AlCu in P21/m, +2% biaxial strain in the (010) plane, other dimensions held | PBEsol (remark: doubtful) | strain energy per atom: 8.177 meV/atom
TaVO5 in P21/m, +0.5% uniaxial strain along [100] | PET-OMat-S (machine-learned potential) | strain energy per atom: 0.156 meV/atom | uniaxial tensile stress (negative in compression): 0.712 GPa
ordered Ca0.5Sr0.5O2 in I422, -1.5% uniaxial strain along [001] | r2SCAN | strain energy per atom: 1.997 meV/atom | uniaxial tensile stress (negative in compression): -3.394 GPa
MgGeO3 in Cm, +4.5% shear strain between [010] and [100] | SevenNet-0 (machine-learned potential) | strain energy per atom: 4.238 meV/atom | shear stress σs: 2.672 GPa
Sr2HfSnO6 in I4/m, -1% uniaxial strain along [110] | SevenNet-l3i5 (machine-learned potential) | strain energy per atom: 0.999 meV/atom | uniaxial tensile stress (negative in compression): -2.331 GPa
hcp Co, -1.6% biaxial strain in the (0001) plane | PET-OMat-S (machine-learned potential) | strain energy per atom: 6.079 meV/atom | average in-plane stress (tensile positive): -5.205 GPa
WTiSi2 in Pmc21, +2% uniaxial strain along [001] | MACE-MPA-0 (machine-learned potential) (remark: doubtful: it relaxed to a cell whose proportions differ from the given one's by over 8%) | strain energy per atom: 1.992 meV/atom | uniaxial tensile stress (negative in compression): 2.247 GPa
TaMoN2 in C2/m, -1.6% uniaxial strain along [010] | PET-MAD-S 1.6 (machine-learned potential) | strain energy per atom: 3.249 meV/atom | uniaxial tensile stress (negative in compression): -6.216 GPa